Calculated properties

According to r²SCAN, Na4LiNp3N8 (space group R-3m) has a ⟨q_Bader⟩(Na) of 0.85 e, a ⟨q_Bader⟩(Li) of 0.90 e, a ⟨q_Bader⟩(Np) of 2.31 e and a ⟨q_Bader⟩(N) of -1.40 e.
At the r2SCAN+rVV10 level, Ba₃CeCrS₆ (space group R3̄c) shows a ⟨q_Bader⟩(Ba) of 1.48 e, a ⟨q_Bader⟩(Ce) of 1.82 e, a ⟨q_Bader⟩(Cr) of 1.40 e and a ⟨q_Bader⟩(S) of -1.28 e.
According to r2SCAN+rVV10, Mo3Te4Se2 (space group P-6m2) has a ⟨q_Bader⟩(Mo) of 0.80 e, a ⟨q_Bader⟩(Te) of -0.32 e and a ⟨q_Bader⟩(Se) of -0.57 e.
According to r²SCAN, La₂Pt₃ (space group Cmce) has a ⟨q_Bader⟩(La) of 1.53 e and a ⟨q_Bader⟩(Pt) of -1.02 e.
According to r2SCAN+rVV10, Ba₂SnBiAs (space group P2₁/m) has a ⟨q_Bader⟩(Ba) of 1.31 e, a ⟨q_Bader⟩(Sn) of -0.14 e, a ⟨q_Bader⟩(Bi) of -0.98 e and a ⟨q_Bader⟩(As) of -1.50 e.
At the r²SCAN level, Hf₆GeSb₂ (space group P6̄2m) shows a ⟨q_Bader⟩(Hf) of 0.96 e, a ⟨q_Bader⟩(Ge) of -2.05 e and a ⟨q_Bader⟩(Sb) of -1.87 e.
According to r2SCAN+rVV10, Cs6H5F (space group C2/m) has a ⟨q_Bader⟩(Cs) of 0.78 e, a ⟨q_Bader⟩(H) of -0.76 e and a ⟨q_Bader⟩(F) of -0.89 e.
At the r²SCAN level, Sc8CN3 (space group R-3m) shows a ⟨q_Bader⟩(Sc) of 1.40 e, a ⟨q_Bader⟩(C) of -2.39 e and a ⟨q_Bader⟩(N) of -2.06 e.
According to r²SCAN, Y₄Ni₂In₅ (space group P2/m) has a ⟨q_Bader⟩(Y) of 1.54 e, a ⟨q_Bader⟩(Ni) of -1.30 e and a ⟨q_Bader⟩(In) of -0.72 e.
At the r²SCAN level, LiCaAlSi₂ (space group I4̄m2) shows a ⟨q_Bader⟩(Li) of 0.84 e, a ⟨q_Bader⟩(Ca) of 1.39 e, a ⟨q_Bader⟩(Al) of 1.56 e and a ⟨q_Bader⟩(Si) of -1.90 e.
According to r2SCAN+U, CuTeF₆ (space group P1̄) has a ⟨q_Bader⟩(Cu) of 1.48 e, a ⟨q_Bader⟩(Te) of 2.81 e and a ⟨q_Bader⟩(F) of -0.72 e.
According to r²SCAN, NaHP₂O₆ (space group C2/c) has a ⟨q_Bader⟩(Na) of 0.91 e, a ⟨q_Bader⟩(H) of 0.68 e, a ⟨q_Bader⟩(P) of 3.87 e and a ⟨q_Bader⟩(O) of -1.56 e.
According to r²SCAN, Sr₃Ge₂B₆O₁₆ (space group P1̄) has a ⟨q_Bader⟩(Sr) of 1.69 e, a ⟨q_Bader⟩(Ge) of 2.50 e, a ⟨q_Bader⟩(B) of 2.43 e and a ⟨q_Bader⟩(O) of -1.54 e.
At the r²SCAN level, Pd₈SbTe₂ (space group C2/m) shows a ⟨q_Bader⟩(Pd) of -0.15 e, a ⟨q_Bader⟩(Sb) of 0.64 e and a ⟨q_Bader⟩(Te) of 0.27 e.
At the r²SCAN level, NbCuGe (space group P4/nmm) shows a ⟨q_Bader⟩(Nb) of 0.93 e, a ⟨q_Bader⟩(Cu) of -0.09 e and a ⟨q_Bader⟩(Ge) of -0.84 e.
According to r2SCAN+rVV10, FrTl2IF2 (space group P21/m) has a ⟨q_Bader⟩(Fr) of 0.87 e, a ⟨q_Bader⟩(Tl) of 0.72 e, a ⟨q_Bader⟩(I) of -0.67 e and a ⟨q_Bader⟩(F) of -0.82 e.
According to r2SCAN+U, K2NiMo2O8 (space group Cmce) has a ⟨q_Bader⟩(K) of 0.89 e, a ⟨q_Bader⟩(Ni) of 1.43 e, a ⟨q_Bader⟩(Mo) of 2.74 e and a ⟨q_Bader⟩(O) of -1.09 e.
According to r2SCAN+rVV10, Cs₃PaPu₃Se₈ (space group R3̄m) has a ⟨q_Bader⟩(Cs) of 0.79 e, a ⟨q_Bader⟩(Pa) of 2.11 e, a ⟨q_Bader⟩(Pu) of 1.74 e and a ⟨q_Bader⟩(Se) of -1.21 e.
According to r²SCAN, Cs₂BaPa₂O₇ (space group I4/mmm) has a ⟨q_Bader⟩(Cs) of 0.84 e, a ⟨q_Bader⟩(Ba) of 1.61 e, a ⟨q_Bader⟩(Pa) of 2.91 e and a ⟨q_Bader⟩(O) of -1.30 e.
At the r2SCAN+rVV10 level, EuLu2Po4 (space group P2/m) shows a ⟨q_Bader⟩(Eu) of 1.36 e, a ⟨q_Bader⟩(Lu) of 1.74 e and a ⟨q_Bader⟩(Po) of -1.21 e.
At the r²SCAN level, Mg₂ZnF₆ (space group P3̄m1) shows a ⟨q_Bader⟩(Mg) of 1.79 e, a ⟨q_Bader⟩(Zn) of 1.53 e and a ⟨q_Bader⟩(F) of -0.85 e.
At the r2SCAN+rVV10 level, Ca₃In₂As₄ (space group C2/c) shows a ⟨q_Bader⟩(Ca) of 1.45 e, a ⟨q_Bader⟩(In) of 0.72 e and a ⟨q_Bader⟩(As) of -1.45 e.
At the r²SCAN level, BiTa₇O₁₉ (space group P6₃22) shows a ⟨q_Bader⟩(Bi) of 2.09 e, a ⟨q_Bader⟩(Ta) of 3.08 e and a ⟨q_Bader⟩(O) of -1.24 e.
At the r²SCAN level, Ba₂V₂O₇ (space group P1̄) shows a ⟨q_Bader⟩(Ba) of 1.67 e, a ⟨q_Bader⟩(V) of 2.22 e and a ⟨q_Bader⟩(O) of -1.11 e.
According to r²SCAN, LuRhAl (space group Pnma) has a ⟨q_Bader⟩(Lu) of 1.58 e, a ⟨q_Bader⟩(Rh) of -2.88 e and a ⟨q_Bader⟩(Al) of 1.31 e.
According to r2SCAN+rVV10, Ba₃YTe₄ (space group P2/c) has a ⟨q_Bader⟩(Ba) of 1.33 e, a ⟨q_Bader⟩(Y) of 1.82 e and a ⟨q_Bader⟩(Te) of -1.45 e.
At the r²SCAN level, Y₂NiP (space group P2₁/m) shows a ⟨q_Bader⟩(Y) of 1.58 e, a ⟨q_Bader⟩(Ni) of -1.43 e and a ⟨q_Bader⟩(P) of -1.74 e.
According to r²SCAN, Ca₅MgIn₄ (space group P4/mmm) has a ⟨q_Bader⟩(Ca) of 1.29 e, a ⟨q_Bader⟩(Mg) of -0.86 e and a ⟨q_Bader⟩(In) of -1.39 e.
According to r2SCAN+U, Li3VF6 (space group Pna21) has a ⟨q_Bader⟩(Li) of 0.92 e, a ⟨q_Bader⟩(V) of 2.12 e and a ⟨q_Bader⟩(F) of -0.81 e.
According to r²SCAN, Hf₂Fe₃Co (space group R3̄m) has a ⟨q_Bader⟩(Hf) of 1.33 e, a ⟨q_Bader⟩(Fe) of -0.59 e and a ⟨q_Bader⟩(Co) of -0.88 e.
At the r²SCAN level, Ta2RhC (space group R-3m) shows a ⟨q_Bader⟩(Ta) of 1.54 e, a ⟨q_Bader⟩(Rh) of -1.06 e and a ⟨q_Bader⟩(C) of -2.01 e.
According to r²SCAN, CaCuScSeS₂ (space group Cmcm) has a ⟨q_Bader⟩(Ca) of 1.53 e, a ⟨q_Bader⟩(Cu) of 0.34 e, a ⟨q_Bader⟩(Sc) of 1.84 e, a ⟨q_Bader⟩(Se) of -1.17 e and a ⟨q_Bader⟩(S) of -1.27 e.